We ran ωB97M-V//ωB97X-D3(BJ) on gas-phase elimination of an atomic oxygen anion from MoOFCl⁻ to leave MoFCl (remark: not checked against measurements) and found that its ΔE of dissociation at 0 K is 7.09 eV.

When a freestanding (011)-oriented ZrO₂ thin film 4 cation layers thick, cut from the ferroelectric orthorhombic Pca2_1 phase (polar axis [001], adsorbed species: OH⁻ (positive face) and H⁺ (negative face), 1 each per 38 Å²) is calculated with HSE06 on r²SCAN+rVV10 geometries (remark: not checked against measurements; rough, as the bare film leaves this phase), the energy of reaction of the pristine film with H₂O, per charge pair formed on its faces (negative if exothermic) is -0.582 eV.

We ran r²SCAN+rVV10 on EtCOOH adsorbed on bare NiSi(010), in the setting Pnma, whose b is the shortest axis (adsorbed without dissociation, 0.89/nm²) (remark: the thin slab distorts; the surface is metastable, as it has a lower form; at best metastable, as a reacted form is lower in r2SCAN+rVV10; a bond of the surface opens) and found that its deformation energy of the surface is 0.25 eV, its molecular deformation energy on adsorption is 3.17 eV, its adsorbate-surface interaction energy E_int at the adsorbed geometry is -5.42 eV and its E_c^nl contribution to E_ads is -0.44 eV.

When the reaction H(surface) + HF(g) → F(surface) + H2(g) on 4H-SiC(0001), with one H on each top Si atom, after replacing 3.1 H per nm² by F (simulation cell with a 0.98 nm² cross-section parallel to the surface) is calculated with HSE06//r²SCAN+rVV10 (remark: r2SCAN+rVV10 missed its lab check on metals; on the hexagonally stacked one of this polytype's two terraces), the mean reaction energy between zero coverage and this coverage is -1.16 eV and the mean reaction energy between 1.0 nm⁻² and this coverage is -1.15 eV.

We ran rev-vdW-DF2//r²SCAN+rVV10 on the reaction O-H* + MoCl5 → O-MoCl4* + HCl at a full inhibitor layer of acetylacetone (enol) (bound by Hacac + OH* → C5H7O2* + H2O; 3.6 per nm²), less one molecule per cell, on amorphous Al₂O₃ with 7.2×10¹⁴ OH/cm² (cell footprint 1.11 nm²) (remark: not checked against measurements; one patch of a glass that a learned potential made; the slab has a lower form; the top may be a constrained point on the way into the layer) and found that its saddle-point energy relative to the isolated reactants is -0.15 eV and its inhibitor-induced shift in transition-state energy (inhibited minus uninhibited surface, each at its best site) is 0.86 eV.

When the gas-phase ion-pair formation e⁻ + ZrMeF3 → ZrMeF2⁺ + F⁻ + e⁻ is calculated with CCSD(T)//ωB97X-D3(BJ) (remark: not checked against measurements), the thermochemical threshold at 0 K is 10.87 eV.

We ran rev-vdW-DF2 on the reaction C2H2* + O* → CHC* + OH* on Mo(111) (remark: not checked against measurements) and found that its reaction energy for separately adsorbed reactants and products is 0.30 eV.

When the 36 Ga atoms in non-crystalline In–Ga–Zn oxide with [In]:[Ga]:[Zn] = 1:3:2 (defect-free, melt-quenched sample 5) is calculated with LAK on r²SCAN geometries (remark: such values missed their lab check; a learned potential made the glass), the mean absolute ⁷¹Ga quadrupolar coupling constant C_Q over all sites is 14.9 MHz, the mean absolute ⁷¹Ga C_Q of the 28 GaO4 sites is 15.5 MHz and the mean absolute ⁷¹Ga C_Q of the 7 GaO5 sites is 13.2 MHz.

When an O atom (neighbours Ga at 1.90 Å (which has 4 O), Ga at 1.90 Å (4 O), Ga at 1.95 Å (3 O); 2.99 Å from the defect) at an O vacancy (charge +1; the missing O was bonded to 2 Ga and 1 Zn; nearest metals Ga at 1.5 Å, Zn at 2.3 Å, Ga at 2.4 Å, Ga at 3.0 Å and Ga at 3.1 Å) in amorphous Ga-Zn oxide (Ga:Zn = 2:1) is calculated with r²SCAN (remark: not checked against measurements; a learned potential made the glass; this form is never the stable one in HSE06), the one-third of the trace of the ¹⁷O hyperfine tensor is -77.4 MHz, the ¹⁷O hyperfine principal value (smallest in magnitude) is -67.0 MHz, the principal value of A(¹⁷O) with the second-largest magnitude is -67.4 MHz and the ¹⁷O hyperfine principal value (largest in magnitude) is -97.8 MHz.

When a Ga atom (neighbours O at 1.78, 1.82 and 1.84 Å; nearest metal Ga at 2.62 Å; 5.09 Å from the defect) at an O vacancy (charge +1; the missing O was bonded to 1 Ga and 3 Zn; nearest metals Zn at 2.1 Å, Zn at 2.2 Å, Zn at 2.5 Å, Ga at 2.5 Å and Ga at 3.1 Å) in non-crystalline In–Ga–Zn oxide with [In]:[Ga]:[Zn] = 1:3:6 is calculated with r²SCAN (remark: not checked against measurements; a learned potential made the glass; this method's Ga and In couplings were 30 to 70% too small in two measured radicals; the isotropic part lacks core polarization; this form is never the stable one in HSE06), the ⁶⁹Ga Fermi-contact hyperfine constant is 655 MHz, the ⁶⁹Ga hyperfine tensor principal component with the smallest absolute value is 590 MHz, the ⁶⁹Ga hyperfine principal value (intermediate in magnitude) is 595 MHz and the principal ⁶⁹Ga HFCC (largest in magnitude) is 780 MHz.

When the transition state in the aqueous cleavage of the Ti-O bond of Ti(OH)3-OSi(OH)3 (a cluster model of a silicate of Ti) by OH⁻ (3 further explicit waters, etchant at 1 mol/L, hydrolysis; at this point: Ti-O breaks) is calculated with ωB97M-V/SMD//B3LYP-D4 (remark: the vibrations don't confirm a saddle), the Wiberg bond index of the Ti–O bond to the leaving group is 0.09, the IAO charge on the central Ti atom is 1.40 e and the intrinsic atomic orbital (IAO) charge of the departing oxygen is -0.92 e.

We ran LDA on h-BN-like Al₀.₈₃Sc₀.₁₇N with 8.33% Lu substitution on the cation sublattice, layers constrained to be planar (relaxed lattice parameters and positions (zero stress), one Al₃₆Sc₈Lu₄N₄₈ SQS, no configurational averaging) (remark: not checked against measurements) and found that its energy difference from the wurtzite phase, E − E_wurtzite is 93.0 meV per formula unit.

We ran rev-vdW-DF2 on Ir(CH2CHCH2)3 adsorbed on Si-terminated IrSi(011) (axes b < a < c) and found that its nearest-neighbour Ir_ads–Si_surf distance is 2.47 angstrom, its nearest-neighbour C_ads–Si_surf distance is 1.91 angstrom, its longest iridium-carbon bond length in the adsorbate is 2.30 angstrom and its longest C–C bond in the adsorbed species is 1.51 angstrom.

We ran harmonic transition-state theory on rev-vdW-DF2 on cleavage of hydrogen from surface-bound CH₃NH₂, with CH₃NH and H both staying adsorbed, on θ-CuAl₂(001) terminated by aluminum (remark: this method missed its lab check on barriers) and found that its log10 of the rate constant of the forward reaction in s⁻¹ at 200 °C is 5.8, its log10 of the rate constant of the forward reaction in s⁻¹ at 300 °C is 7.1, its log10 of the rate constant of the forward reaction in s⁻¹ at 400 °C is 8.0, its log₁₀(k_−1/s⁻¹), reverse step, per site with θ = 1 for each reacting adsorbate, T = 300 °C is 3.7 and its base-10 logarithm of the reactive sticking coefficient at 300 °C is -0.4.

We ran r²SCAN on amorphous oxide of indium and titanium, metal atomic ratio 5:1 (remark: a learned potential made the glass; not checked against measurements) and found that its O coordination number distribution, CN = 2 is 1 %, its O coordination number distribution, CN = 3 is 45 %, its O coordination number distribution, CN = 4 is 54 % and its O coordination number distribution, CN = 5 is 0 %.

We ran PBEsol ΔSCF on r²SCAN+rVV10 geometries on a C atom (bonded to H, 2 C and Ru; C-C 1.44 to 1.46 Å, C-Ru 2.12 Å; one of 2 alike) of intact adsorbed Ru(EtCp)2 on bare (110) face of RuAl (at a coverage of 1.00/nm²) (remark: not checked against measurements; partly dissociated, with a bond stretched by over 18%; at best metastable, as a reacted form is lower) and found that its shift in carbon 1s binding energy from that of carbon bonded to H, 2 C and Ru in gaseous bis(ethylcyclopentadienyl)ruthenium, 1.43, 1.43 and 2.18 Å from its non-hydrogen neighbors, once the adsorbate-free surface's work function is added is -0.83 eV.

When the reaction (CH₃)₃CNH₂* + O* → CH₃C(CH₂)(CH₃)NH₂* + OH* on the Ru(0001) surface is calculated with harmonic transition-state theory on r²SCAN+rVV10//rev-vdW-DF2 (remark: the same calculation in rev-vdW-DF2 missed its lab check on barriers), the log10(k_f/s⁻¹) at 200 °C, per site at unit coverages is -2.6, the log10(k_f/s⁻¹) at 300 °C, per site at unit coverages is 0.0, the log10(k_f/s⁻¹) at 400 °C, per site at unit coverages is 1.9 and the log₁₀(k_−1/s⁻¹), reverse step, per site with θ = 1 for each reacting adsorbate, T = 300 °C is 3.6.

When gaseous GeH2(NMe2)2 is calculated with PBE0-D3(BJ), the dipole moment is 0.09 D, the highest occupied molecular orbital (HOMO) energy is -6.07 eV, the calculated H-L gap is 5.85 eV, the vibrational zero-point energy is 472.4 kJ/mol, the standard-state entropy at 298 K is 421 J/(mol K) and the harmonic frequency of the mode with the highest IR intensity is 2957 cm-1.

When O-deficient Y-doped monoclinic ZrO₂ (P21/c), 6.25% of cations replaced by Y, 1.56% of O sites vacant to balance the dopant and 1.56% more vacant and uncompensated (relaxed lattice parameters and positions (zero stress), one Zr₃₀Y₂O₆₂ SQS, no configurational averaging) is calculated with r²SCAN+rVV10, the average Bader charge of Y is 2.24 e, the average Bader charge of Zr is 2.64 e and the average Bader charge of O is -1.35 e.

When an O atom (bonded to 2 In, 1 Ga and 1 Zn; 3.87 Å from the defect) at interstitial H (charge -1; as a hydroxyl; nearest metals Zn at 2.3 Å, Ga at 2.3 Å, In at 2.5 Å, Ga at 2.8 Å and In at 2.8 Å) in amorphous phase of InGaZnO₄ (3 K/ps quench) is calculated with LAK on r²SCAN geometries (remark: such values missed their lab check; a learned potential made the glass; it may ionize in a larger cell; metals trap two of the electrons, and in HSE06 such forms are almost never as stable as charge +1), the C_Q(¹⁷O) is -2.31 MHz.

We ran ωB97M-V/C-PCM//B3LYP-D4 on Si-O bond breaking by HF₂⁻(aq) in SiO₂ modeled as a Si(OSiH₃)F₂-OSiH₃ cluster (explicit solvation by 3 further H2O, 1 mol/L etchant, second pathway other than the lowest identified, proceeding associatively) (remark: this method missed its lab check) and found that its free energy of activation ΔG_act (25 °C, max. rise from reactants or any prior minimum) is 32.2 kJ/mol.

When wurtzite Al0.67Sc0.33N with La on 16.7% of the cation sites ((0001) film at +3% biaxial strain, one quasi-random Al24Sc16La8N48 cell, single domain) is calculated with r²SCAN+rVV10, the clamped-ion piezoelectric constant e33 is -0.43 C/m2, the e33 − e33^(0), with e33^(0) the clamped-ion term is 3.07 C/m2 and the clamped-ion C33 is 308 GPa.

We ran r²SCAN on CsCl-type IrAl(110) exposed to 7.9 nitrogen atoms per nm², deposited randomly, post-deposition annealed (averaged over 2 independent structures, in-plane cell area 101 Å²) (remark: not checked against measurements; a wider cell would probably scatter more) and found that its k∥-conserving fraction of electron reflection is 0.69 and its electron band-switching probability on reflection is 0.17.

We ran r²SCAN + Boltzmann transport with a constant mean free path on Ti₂TlC (space group P6₃/mmc, #194) (geometry optimized at the r²SCAN level) (remark: this method missed its lab check; so anisotropic that a polycrystal's value can lie far from the mean) and found that its ordinary low-field Hall coefficient R_H for B ∥ a at 295 K (negative for electrons) is 2.65 ×10⁻¹⁰ m³/C, its ordinary Hall coefficient R_0 in the low-field limit (T = 295 K, H ∥ c, negative for electrons) is 4.69 ×10⁻¹⁰ m³/C and its orientationally averaged weak-field ordinary Hall coefficient at 295 K is 3.33 ×10⁻¹⁰ m³/C.